## In2Se3 in Cc, (010) surface
r2SCAN+rVV10 results
ionization energy: 5.6 eV

## (101) BaSe₃ surface in P4̄2₁m
r2SCAN+rVV10 results
ionization energy: 4.8 eV

## (120) ordered Hg₀.₂Cd₀.₈Te surface in I4̄
DFT-r2SCAN results
ionization energy: 5.4 eV

## (112̄0) BiAlCdTe surface in R3m
DFT-r2SCAN results
ionization energy: 5.0 eV

## MgIn2N2 in R-3m, (10-14) surface
DFT-r2SCAN results
ionization energy: 4.1 eV

## (110) chalcopyrite AlCuTe₂ surface
r2SCAN+rVV10 results
ionization energy: 5.2 eV

## BeZnSi2P4 in I-42m, (102) surface
DFT-r2SCAN results
ionization energy: 5.7 eV

## (0001) Sn₂CaAs₂ surface in R3̄m
r2SCAN+rVV10 results
ionization energy: 3.8 eV

## SrMg6MnO8 in P4/mmm, (112) surface
r2SCAN+U results
ionization energy: 5.2 eV

## (112) alpha-RbN₃ surface in I4/mcm
DFT-r2SCAN results
ionization energy: 4.8 eV

## Sr2ZnN2 in I4/mmm, (110) surface
DFT-r2SCAN results
ionization energy: 3.2 eV

## (011) V₂MnO₅ surface in Cmcm
DFT-r2SCAN results
ionization energy: 5.2 eV

## (112̄0) ordered Cd₀.₈Zn₀.₂S surface in R3m
r2SCAN+rVV10 results
ionization energy: 6.3 eV

## (100) Sb₂Se₂S surface in Pnma
r2SCAN+rVV10 results
ionization energy: 5.3 eV

## LaNiB3O7 in Cmme, (221) surface
r2SCAN+U results
ionization energy: 6.2 eV

## CdSiP2 in I-42d, (110) surface
DFT-r2SCAN results
ionization energy: 5.7 eV

## Mg2Sn3O8 in P63mc, (10-10) surface
r2SCAN+U results
ionization energy: 7.1 eV

## orthorhombic Ca2Si in Pnma, (001) surface
r2SCAN+rVV10 results
ionization energy: 2.7 eV

## (001) AcCN₂Cl surface in P2₁/m
DFT-r2SCAN results
ionization energy: 5.6 eV

## MnO2 in I4/m, (110) surface
r2SCAN+U results
ionization energy: 7.6 eV

## (001) TaCuRb₂Te₄ surface in Fddd
DFT-r2SCAN results
ionization energy: 4.3 eV

## YTiO3F in C2/m, (100) surface
DFT-r2SCAN results
ionization energy: 7.8 eV

## LaTiTaO6 in Pna21, (210) surface
DFT-r2SCAN results
ionization energy: 5.9 eV

## ZnAlAsS in R3m, (11-20) surface
DFT-r2SCAN results
ionization energy: 5.7 eV